Calculated properties

crystal & symmetry & system & functional & result \\
\hline
CoZr$_3$Ni$_2$Si$_3$ & P3m1 & -3% (0001) biaxial strain & DFT (PBE) & V/N 16 Å^3/atom \\
ZrRu$_3$B$_2$ & P6/mmm & - & SevenNet-l3i5 (machine-learned potential) & V/N 13 Å^3/atom \\
PtMo$_3$Te$_8$ & Pmm2 & +0.75% (010) biaxial strain & rVV10 & density of states N(E) averaged over approximately E$_F$ ± 0.4 eV 0.412 states/eV per atom; ΔE vs. the undeformed cell 0.952 meV atom⁻¹; mean biaxial stress (tension positive) 0.768 GPa \\
ordered Hf$_{0.5}$Ti$_{0.5}$RuO$_4$ & P2/m & +1.2% strain applied along the [100] axis & DFT (PBE) & V/N 11 Å^3/atom \\